First-principles data

Q: What does r2SCAN give for scandium interstitial in amorphous Si3N4 (charge state +2, ground-state site in each structural model, averaged over models) (remark: this method missed its lab check; a learned potential made the glass; the guest binds to a flaw of the glass in some cells; an electronic state is unsure)?
A: The NN distance around Sc is 2.06 Å.

Q: What does PBEsol give for substitutional Sc on the Mo site at the 1/2⟨111⟩ 71° mixed dislocation in cubic Mo (Im-3m, no. 229) (1/2⟨111⟩(110) slip system, dislocation line along ⟨111⟩, one defect every 8.1 Å along the dislocation)?
A: The shortest bond length of Sc at the dislocation core is 2.75 Å, the net charge of Sc at the dislocation core from Löwdin population analysis is 0.23 e, the distance r from the core center, most stable site is 2.3 Å and the excess Voronoi cell volume at its preferred segregation site in the solute-free core is 12.4 %.

Task: estimate the PBEsol result for Sc on W's site at the 1/2⟨111⟩ screw dislocation in W (Im-3m) (Burgers vector 1/2⟨111⟩, line along ⟨111⟩, one defect per 8.2 Å of line).
Answer: dNN(Sc) in the bulk 2.77 Å and Löwdin charge of Sc in the bulk 0.16 e